Calculated properties

Within PBE, SnGeSb4Te8 (C2/m) is found to have an enthalpy of formation of -0.02 eV atom⁻¹. Within LDA, Sn3Mg2S4Se (No. 44) is found to have an enthalpy of formation of -0.86 eV atom⁻¹.